Ca2PdPtH8 (C2/m) was studied in TPSS, where its ΔH_mix relative to CaPtH4 (Immm) and CaPdH4 (Immm) equals 0.137 meV atom⁻¹.